Simulation summary

LDA run on Mn at the grain boundary of a Σ3 (112)[1-10] symmetric tilt bicrystal of fcc Ir, occupying Ir lattice sites, 5.52 solutes per nm² finished: m_Mn, magnetic moment of the Mn solute = 2.15 μB